MACE-MPA-0 (machine-learned potential) gives HfTa3Nb2C6 (space group P3m1, #156) a bulk modulus B0 of 348 GPa. r2SCAN meta-GGA predicts that BaEu4Ca (space group P4/mmm, #123) has a bulk modulus B0 of 13 GPa. MACE-MPA-0 (machine-learned potential) predicts that K2SnH6 (space group Fm-3m, #225) has a bulk modulus B0 of 13 GPa. SevenNet-0 (machine-learned potential) gives Ni6Zn2N (space group P4/mmm) a bulk modulus B0 of 190 GPa. HSE06 hybrid DFT gives Y3Sc2InN6 (space group C2/m, #12) a bulk modulus B0 of 183 GPa. DFT (PBEsol) gives ZnCd2 (space group Fm-3m, #225) a bulk modulus B0 of 58 GPa. PET-OMat-S (machine-learned potential) gives SrCa3S4 (space group P4/mmm) a bulk modulus B0 of 55 GPa. PET-OMAD-S (machine-learned potential) gives aluminum selenide (Al2Se3) (space group Imm2, #44) a bulk modulus B0 of 29 GPa. DFT (PBEsol) gives LiRuF6 (space group P312, #149) a bulk modulus B0 of 27 GPa. DFT (PBEsol) predicts that CsK3Ag2As2 (space group Pm, #6) has a bulk modulus B0 of 21 GPa. PET-OMat-S (machine-learned potential) predicts that Ba4Ag3AuAs2P2 (space group Imm2, #44) has a bulk modulus B0 of 49 GPa. DFT (PBEsol) predicts that La4O2TeS3 (space group Cm) has a bulk modulus B0 of 77 GPa. PET-OMAD-S (machine-learned potential) predicts that AuPO4 (space group C2/c) (remark: doubtful: it relaxed to a cell whose proportions differ from the given one's by over 8%) has a bulk modulus B0 of 28 GPa. DFT (PBEsol) gives aluminum arsenide (AlAs) a bulk modulus B0 of 72 GPa. In the lab, AlAs (F-43m) shows a bulk modulus of 77 GPa (zincblende). DFT (PBEsol) gives TiIr (space group Cmcm, #63) a bulk modulus B0 of 248 GPa. HISS predicts that MgIrGa (space group I4mm) has a bulk modulus B0 of 129 GPa. DFT (PBEsol) gives SrAu2Al3 (space group P6/mmm, #191) a bulk modulus B0 of 89 GPa. DFT (PBEsol) predicts that Ni2AuSn (space group Fm-3m, #225) has a bulk modulus B0 of 173 GPa. MACE-MPA-0 (machine-learned potential) predicts that Cd5S3SeTe (space group R3m, #160) has a bulk modulus B0 of 43 GPa. DFT (PBEsol) predicts that Ni3Cu2Ge (space group Cmmm, #65) has a bulk modulus B0 of 198 GPa. DFT (PBEsol) predicts that CaPbTe2 (space group R-3m, #166) has a bulk modulus B0 of 42 GPa. r2SCAN meta-GGA gives Ca3Cd6BiSb2 (space group C2/m, #12) a bulk modulus B0 of 45 GPa. DFT (PBEsol) predicts that cadmium metastannate (CdSnO3) (space group R3c, #161) has a bulk modulus B0 of 164 GPa. When CdSnO3 (phase not stated) is measured, the bulk modulus is 185 GPa. PET-OMat-S (machine-learned potential) predicts that IrAgCu2 (space group P4/mmm, #123) has a bulk modulus B0 of 156 GPa.